According to HSE06 hybrid DFT, interstitial Zn in zinc-blende GeSi (F-43m) (remark: a lower state may be missing; a charge may not be stable; this method missed its lab check) has a transition level above valence band (+2/+1) of 0.17 eV and a transition level below conduction band (+2/+1) of 0.92 eV.
At the CCSD(T)//ωB97X-D3(BJ) level, the gas-phase dissociative ionization e⁻ + ZrFCl2 → ZrCl2⁺ + F + 2 e⁻ (remark: not checked against measurements) shows a thermochemical threshold energy at 0 K of 14.13 eV.
At the HSE06 on r2SCAN geometries level, an O atom (bonded to 2 Ga and 2 Zn at 1.87 to 2.15 Å) in amorphous 1:3:6 indium-gallium-zinc oxide (defect-free quenched configuration #2) (remark: such values missed their lab check; a learned potential made the glass) shows a quadrupole coupling C_Q of ¹⁷O of -2.65 MHz.
According to PBEsol ΔSCF on r2SCAN+rVV10 geometries, a surface Ti atom (bonded to 6 Si, and to 5 C of the adsorbate; 0.5 Å above the adsorbate-free surface's top heavy atom) beside intact adsorbed Pt(MeCp)Me3 on clean (001) face of TiSi₂ in the C54 structure (surface coverage 0.64 nm⁻²) (remark: its lab check passed, but had no case like this; the thin slab distorts; the surface is metastable, as it has a lower form; partly dissociated, with a bond stretched by over 18%; its calibration, in a metal, may not carry over; at best metastable, as a reacted form is lower) has a core-level Ti 2p3/2 binding energy (from the Fermi level, calibrated to one measured line) of 454.25 eV.
According to rev-vdW-DF2, an adatom of Na on free-standing monolayer InSe has a most stable charge with Fermi level in mid gap of 1 e.
According to transition-state theory on optB88-vdW//r2SCAN+rVV10, tetrakis(ethylmethylamido)hafnium adsorbed on bare (110) face of tungsten (cell footprint 1.13 nm², gas pressure set to 10 Pa) (remark: not checked against measurements; crowded by its periodic images) has a log10 of the equilibrium fractional coverage by the intact molecule, ignoring reactions (250 °C) of 0.0.
At the ωB97X-D3(BJ) level, gaseous Cu(NHMe)⁻ (doublet, anion of: (methylamido)copper) shows a zero-point energy of 1.404 eV, a lowest harmonic wavenumber of 135 cm-1 and a highest harmonic wavenumber of 3509 cm-1.
According to r2SCAN+rVV10, the etch step (*Si)2(*SiH)SiF + H2O2(g) → (*Si)(*SiH)SiF(OH) + *Si(OH) (H2O2 breaking the Si-Si back bond) on Si(100)(2×1)-H, one H atop each dimer atom (1.18 nm² surface cell) has a length of the new Si-O bond in the product (shorter of two) of 1.67 Å and a length of the new Si-O bond in the product (longer of two) of 1.71 Å.